{"compound": "orthorhombic Th2NiN", "space_group": "Cmcm", "method": "DFT (LDA)", "ΔEf [eV atom⁻¹]": -0.99}
{"compound": "orthorhombic LaScO3", "space_group": "Pnma", "method": "hybrid DFT (HSE06)", "ΔEf [eV atom⁻¹]": -3.68}
{"compound": "MgNiIn4Al4F30", "space_group": "P-1", "method": "r2SCAN+rVV10", "ΔEf [eV atom⁻¹]": -3.20}
{"compound": "orthorhombic Cs5BaPd9Se12", "space_group": "Fmm2", "method": "DFT (r2SCAN)", "ΔEf [eV atom⁻¹]": -0.89}